First-principles data

We ran MEAM (force field) on the (10-11) surface of Co2Pd3 in R-3m (9.2 Å film) and found that its surface energy is 1.89 J/m².
We ran HSEsol on the (100) Ca2H4Pd surface in I4/mmm, no. 139 (t_film = 7.0 Å) and found that its ionization potential is 3.51 eV.
When a neutral cobalt antisite on the silver site in AgCoMo6 in Pm-3, no. 200 (32-site supercell) is calculated with r²SCAN (remark: doubtful), the net spin moment of the cell is 10.95 μB.
When Co5Mn4Ni in P4/mmm, no. 123 is calculated with HSE (remark: doubtful: the cell isn't fully relaxed), the formation energy is -0.11 eV per atom.
When a tellurium atom occupying a magnesium lattice site in karrooite (MgO5Ti2) (on 1 of 6 sublattice sites) is calculated with TASK, the net spin moment of the cell is 2 μB and the largest spin moment on one atom is 0.253 μB.
We ran r²SCAN on a neutral potassium monovacancy (site 2 of 2) in I4K2NaTl in P2/m, no. 10 (relative to the pure elements, supercell of 32 atoms) and found that its formation energy is 4.09 eV.
When O8SeSrV2 in C2/m, no. 12 is calculated with SCAN+rVV10, the volume is 14.2 Å³ per atom.
When AgCuScY in P4mm, no. 99 is calculated with PET-OMat-S (machine-learned potential) (remark: without LO-TO splitting), the highest zone-center phonon frequency is 192 cm⁻¹.